{"compound": "Hf₂Si (dihafnium silicide)", "space_group": "No. 140", "system": "N–vacancy complex (Nᵢ–Vac_Hf)", "method": "RPBE + defect scattering theory", "remark": "not checked against measurements", "direction-averaged residual resistivity per atomic percent in the dilute limit [μΩ cm per at.%]": 77.2}
{"compound": "F⁻/NH₄⁺ etching of the Si-H bond of the Si(GeH₃)₃-H cluster (model for SiGe) in water", "system": "explicit solvation by 3 extra waters, 1 molar etchant in preassociated form, associative channel", "method": "ωB97M-V/C-PCM//B3LYP-D4", "remark": "this method missed its lab check", "relative Gibbs energy of the pre-reactive complex (25 °C, separated reactants as zero) [kJ/mol]": 44.7, "free energy of the Si–F bond-forming transition state TS1 relative to the isolated reactants at 25 °C [kJ/mol]": 76.0, "ΔG(INT) vs. separated reactants (adduct, 25 °C) [kJ/mol]": 53.4, "ΔG(TS2, Si–H cleavage + H transfer) vs. separated reactants at 25 °C [kJ/mol]": 107.9, "Gibbs free energy change from the separated reactants to the product complex at 25 °C [kJ/mol]": -8.7}
{"compound": "elementary step CH₃N(CH₂)CHCH* → CH₃N(CH)CHCH* + H* at the Co/Si-terminated (110) surface of CoSi₂", "method": "rev-vdW-DF2", "remark": "this method missed its lab check", "barrier height from the adsorbed reactant to the transition state [eV]": 0.53}
{"compound": "hydroxylated (1̄11) face of monoclinic-phase ZrO₂ bearing 4.5 bridging OH groups per square nanometer", "system": "surface Zr atom (bonded to 6 O, and to N of the adsorbate; 1.3 Å below the adsorbate-free surface's top heavy atom) beside the adsorbed product of the step O-H* + O-Zr(C5H5)(NMe2)2* → (O)2Zr(C5H5)(NMe2)* + HNMe2 (earlier: ZrCp(NMe2)3 binds at O-H and loses NMe2 as HNMe2), coverage = 0.75/nm2", "method": "r²SCAN ΔSCF on r²SCAN+rVV10 geometries", "remark": "its lab check passed, but had no case like this; the product may have lower forms; less sure for a transition metal in a compound", "E_B(Zr 3d5/2) − E_B(substrate Zr 3d5/2) [eV]": -0.02, "initial-state contribution to the Zr 3d5/2 core-level shift relative to the substrate peak [eV]": 0.02, "final-state contribution to the Zr 3d5/2 core-level shift relative to the substrate peak [eV]": -0.04}
{"compound": "wurtzite AlN", "space_group": "P63mc", "system": "Ca on Al's site next to Ti on Al's site, charge +1, spin 1/2, about C1 symmetry, nucleus: N with 3 Al at 1.90 to 1.94 Å and 1 Ca at 2.21 Å, with the most spin", "method": "HSE06 hybrid DFT", "¹⁴N HFC principal value A_ii (lowest in magnitude) [MHz]": -11.7, "intermediate-magnitude principal value of the ¹⁴N hyperfine tensor [MHz]": -11.8, "A(¹⁴N) principal value (largest in magnitude) [MHz]": 95.5, "core-polarization correction to the ¹⁴N Fermi-contact hyperfine coupling [MHz]": -35.5}
{"compound": "4H-SiC", "space_group": "P63mc", "system": "Al on Si's site next to Sc on Si's site, in its lowest form at each charge", "method": "HSE06 hybrid DFT", "remark": "the pair may not be bound; not checked against measurements", "lowest principal value of the elastic dipole tensor for q = -2, E_F = E_VBM (positive = expansive) [eV]": 18.7, "middle of the three eigenvalues of the elastic dipole P, charge state q = -2, Fermi level pinned at the VBM, P > 0 for expansion [eV]": 19.9, "largest principal value of the elastic dipole tensor in charge state -2 with the Fermi level at the VBM (positive for lattice expansion) [eV]": 21.6}
{"compound": "missing Ge atom close to the Al₂O₃/Ge(001) heterointerface", "system": "in Ge, 3.3 Å from interface 1 (upper Ge(001) face in contact with Al₂O₃), site coordinated by 4 Ge", "method": "TASK", "remark": "one site in one model; the defect moves or rebonds away from this site; its rebonding leaves an atom further out short of a bond; not converged with the cell's size; a charge may be bound only by the small cell; the same calculation in HSE06 missed its lab check", "effective Hubbard correlation energy U of the defect at charge -2 [eV]": 0.45}
{"compound": "a-InGaZnO (In:Ga:Zn = 3:2:1)", "system": "Ga atom (bonded to 4 O; 3.76 Å from the defect) at an O vacancy holding one H (charge -1; as H on metal; the missing O was bonded to 2 In and 2 Ga; nearest metals Ga at 1.6 Å, In at 2.1 Å, Ga at 2.2 Å, In at 2.8 Å and Zn at 3.4 Å)", "method": "HSE06 on r²SCAN geometries", "remark": "such values missed their lab check; a learned potential made the glass; it may ionize in a larger cell; metals trap two of the electrons, and in HSE06 such forms are almost never as stable as charge +1", "⁷¹Ga quadrupole coupling constant (C_Q) [MHz]": 16.9}
{"compound": "missing Si atom close to the Si₂N₂O/Si(001) heterointerface", "system": "2.3 Å into the Si from interface 1, at a site bonded to 4 Si", "method": "HSE06 hybrid DFT", "remark": "one site in one model; one charge is only metastable; a nearby site is lower; a lower state of another sort isn't counted; includes a wider rearrangement of the stack; not converged with the cell's size; this method missed its lab check; includes rebonding", "ΔQ (0/-2) [amu^½ Å]": 18.0}
{"compound": "TiAlN₂", "space_group": "No. 141", "system": "vacancy-mediated Sb diffusion, ordered-alloy cell, substitutional defect at N as a complex with a N monovacancy", "method": "RPBE on r²SCAN geometries", "remark": "not checked against measurements", "solute–vacancy binding energy (positive = attractive) [eV]": 0.98}
{"compound": "Zr grain-boundary diffusion in fcc Cu along the Σ5 (210)[001] symmetric tilt boundary", "method": "RPBE", "remark": "the same calculation in r2SCAN missed its lab check", "energy of substitutional Zr above the most favourable Zr configuration there [eV]": 0.26, "E(Zr_Cu + V_Cu pair) − E(most stable Zr state there) [eV]": 0.00, "E(Zr interstitial or interstitialcy) − E(most stable Zr state there) [eV]": 0.35}
{"compound": "regular Si-O bond near the interface of crystalline monoclinic HfO₂(001) on amorphous SiO₂", "system": "0.6 Å into the amorphous SiO2 from interface 2, total charge 0, reaction: Si-O + H2 → Si-H + H-O", "method": "r²SCAN + harmonic transition-state theory", "remark": "one path at one site in one model; the bonds that change differ from those named; only H's modes are counted; no tunnelling; not checked against measurements", "deuterium kinetic isotope effect (k_H/k_D) on the forward rate constant at 125 °C": 0.9, "deuterium kinetic isotope effect (k_H/k_D) on the forward rate constant at 400 °C": 1.3, "deuterium kinetic isotope effect (k_H/k_D) for the backward reaction at 125 °C": 2.7, "deuterium kinetic isotope effect (k_H/k_D) for the backward reaction at 400 °C": 1.9}